DFT results

[r2SCAN with HSE06 band edges] m-NbLaO4, substitutional N on the O site, 8f site at (0.24, 0.47, 0.18): triple donor level (3+/2+) above E_v = 1.09 eV, triple donor level (3+/2+) below E_c = 4.27 eV
[r2SCAN with HSE06 band edges] Ba3(AsO4)2 in R-3m, Cl on O's site, site 6c at 0 0 0.33 (remark: further charges may be stable): ZPL (h⁺ capture at q = -1) = 3.53 eV, relaxation energy E_rel (hole capture, initial charge -1) = 1.16 eV, mean phonon energy E_ph for capture of a hole by the -1 charge state = 63 meV, Huang–Rhys factor S (lower bound, hole capture, q = -1) = 18.5, classical activation energy for non-radiative capture of a hole by the defect with charge -1 = 1.21 eV, luminescence peak if a centre of charge -1 captures a hole radiatively = 2.37 eV
[r2SCAN] scheelite-type LaAsO4(1 1 2) slab, outermost layer O, subsurface O, O and O: filled surface-state position with respect to the VB maximum = 0.43 eV, azimuthally averaged tensile surface stress = 2.1 N/m
[r2SCAN] tetragonal perovskite SnSrO3: hull distance = 7 meV per atom, crystal binding energy relative to isolated atoms = 5.19 eV/atom, volumetric mass density = 6.38 g/cm^3, formation energy with SOC = -2.470 eV/atom [experiment: SnSrO3 (orthorhombic, Pnma): density = 6.56 g/cm³ (powder, X-ray density)]